Simulation summary

Q: What does DFT-HSE06 give for NpO2F2 (R-3m)?
A: The high-frequency dielectric constant ε_∞ is 2.62, the n is 1.62, the birefringence Δn is 0.101, the normal-incidence reflectance below the band gap is 0.056 and the electronic contribution to the polarizability is 6.34 Å³ per formula unit.

Task: estimate the DFT-HSE06 result for Ca₄Al₂(CO₃)(OH)₁₂·5H₂O (P1).
Answer: high-frequency dielectric constant ε_∞ 2.42, n 1.56, birefringence Δn 0.029, normal-incidence reflectance below the band gap 0.047 and electronic contribution to the polarizability 31.8 Å³ per formula unit

Task: estimate the DFT-HSE06 result for Ba1 Mn3 O14 P4 (P2₁/c).
Answer: high-frequency dielectric constant ε_∞ 2.78, n 1.67, birefringence Δn 0.027, normal-incidence reflectance below the band gap 0.063 and electronic contribution to the polarizability 25.0 Å³ per formula unit

Task: estimate the DFT-HSE06 result for F4 Fe1 Zn1 (Cmmm).
Answer: high-frequency dielectric constant ε_∞ 2.34, n 1.53, birefringence Δn 0.028, normal-incidence reflectance below the band gap 0.044 and electronic contribution to the polarizability 5.25 Å³ per formula unit

Task: estimate the DFT-HSE06 result for Gd1 K1 O3 Pd1 (C2/m).
Answer: high-frequency dielectric constant ε_∞ 4.42, n 2.10, birefringence Δn 0.347, normal-incidence reflectance below the band gap 0.126 and electronic contribution to the polarizability 11.5 Å³ per formula unit

Q: What does DFT-r2SCAN give for Ag3 F3 Mo1 O3 (R3)?
A: The high-frequency dielectric constant ε_∞ is 4.38, the ionic dielectric constant ε_ion is 10.4, the n is 2.09, the birefringence Δn is 0.264, the normal-incidence reflectance below the band gap is 0.125 and the electronic contribution to the polarizability is 17.6 Å³ per formula unit.

Q: What does r2SCAN and r2SCAN+rVV10 give for Ca1 Sr4 Te5 (I4/mmm)?
A: The high-frequency dielectric constant ε_∞ is 5.48, the ionic dielectric constant ε_ion is 5.31, the n is 2.34, the birefringence Δn is 0.002, the normal-incidence reflectance below the band gap is 0.161 and the electronic contribution to the polarizability is 51.6 Å³ per formula unit.

Task: estimate the DFT-HSE06 result for Mn3OF5 (C2/m).
Answer: high-frequency dielectric constant ε_∞ 2.97, n 1.72, birefringence Δn 0.283, normal-incidence reflectance below the band gap 0.071 and electronic contribution to the polarizability 10.6 Å³ per formula unit

Q: What does r2SCAN and HSE06 give for CaMn2As2 (P-3m1)?
A: The high-frequency dielectric constant ε_∞ is 8.88, the ionic dielectric constant ε_ion is 4.62, the n is 2.98, the birefringence Δn is 0.030, the normal-incidence reflectance below the band gap is 0.248 and the electronic contribution to the polarizability is 18.6 Å³ per formula unit.

Q: What does r2SCAN and HSE06 give for Li3 Nb4 O12 (P1)?
A: The high-frequency dielectric constant ε_∞ is 4.75, the ionic dielectric constant ε_ion is 34.4, the n is 2.18, the birefringence Δn is 0.109, the normal-incidence reflectance below the band gap is 0.138 and the electronic contribution to the polarizability is 28.6 Å³ per formula unit.

Task: estimate the DFT-HSE06 result for BaSrCu2O4 (Amm2).
Answer: high-frequency dielectric constant ε_∞ 4.27, n 2.07, birefringence Δn 0.469, normal-incidence reflectance below the band gap 0.121 and electronic contribution to the polarizability 15.4 Å³ per formula unit

Task: estimate the r2SCAN and HSE06 result for Co3 S2 Se2 V1 (Cmm2).
Answer: high-frequency dielectric constant ε_∞ 13.3, ionic dielectric constant ε_ion 0.43, n 3.65, birefringence Δn 0.994, normal-incidence reflectance below the band gap 0.325 and electronic contribution to the polarizability 30.1 Å³ per formula unit

Q: What does DFT-HSE06 give for N3 W1 Y1 (P2₁/m)?
A: The high-frequency dielectric constant ε_∞ is 6.13, the n is 2.48, the birefringence Δn is 0.270, the normal-incidence reflectance below the band gap is 0.180 and the electronic contribution to the polarizability is 11.8 Å³ per formula unit.

Q: What does r2SCAN and r2SCAN+rVV10 give for Cs1 Dy1 S4 Si1 (P2₁2₁2₁)?
A: The high-frequency dielectric constant ε_∞ is 4.33, the ionic dielectric constant ε_ion is 4.58, the n is 2.08, the birefringence Δn is 0.208, the normal-incidence reflectance below the band gap is 0.123 and the electronic contribution to the polarizability is 23.1 Å³ per formula unit.

Task: estimate the r2SCAN+U and HSE06 result for CaMn2F6 (P42/mnm).
Answer: high-frequency dielectric constant ε_∞ 2.16, ionic dielectric constant ε_ion 5.01, n 1.47, birefringence Δn 0.030, normal-incidence reflectance below the band gap 0.036 and electronic contribution to the polarizability 8.39 Å³ per formula unit

Task: estimate the DFT-HSE06 result for Ag1 O8 Pt1 S2 (C2/m).
Answer: high-frequency dielectric constant ε_∞ 3.46, n 1.86, birefringence Δn 0.098, normal-incidence reflectance below the band gap 0.090 and electronic contribution to the polarizability 17.0 Å³ per formula unit